First-principles data

When the initial uptake of bis(tert-butylimido)bis(dimethylamido)molybdenum after the inhibitor bis(dimethylamino)dimethylsilane (100 Pa; a full layer wherever it stays) on bare Mo(110) versus amorphous Si$_{3}$N$_{4}$ with surface densities of 4.3 nm⁻² NH$_{2}$ and 4.3 nm⁻² NH (precursor at 10 Pa) is calculated with transition-state theory on optB88-vdW//r²SCAN+rVV10 (no better than guessing on published processes) (remark: r2SCAN+rVV10 missed its lab check on sticking probabilities; first steps on ideal surfaces, not a film's selectivity; one patch of a glass that a learned potential made; the slab has a lower form; this approach missed its lab check on selectivity; uptake on Mo(110) is rough), the log10 of the uptake rate ratio of Mo(110) to Si$_{3}$N$_{4}$ at 150 °C is -36.2, the log10 of the uptake rate ratio of Mo(110) to Si$_{3}$N$_{4}$ at 250 °C is -29.5 and the log10 of the uptake rate ratio of Mo(110) to Si$_{3}$N$_{4}$ at 350 °C is -25.1.